Simulation summary

When La2PdPt intermetallic (space group Amm2, orthorhombic) is calculated with r2SCAN, the mean interband ε2 from 800 to 2500 nm is 17.
We ran r2SCAN on LaIr6Ge3Si (space group P-6m2) and found that its mean interband ε2 from 800 to 2500 nm is 27.